Within r²SCAN+rVV10, the reaction O-H* + Ta(OEt)5 → O-Ta(OEt)4* + EtOH (first ligand exchange) on α-cristobalite SiO2(101) with 4.9 single silanols per nm² (1.63 nm² cell) is found to have an ε_HOMO of the starting slab relative to the vacuum level of -8.31 eV, a lowest unoccupied eigenvalue of the slab prior to the step (E_vac = 0) of -1.60 eV and a change in the slab's outward dipole per supercell on going from the initial surface to the saddle point of 0.61 e Å.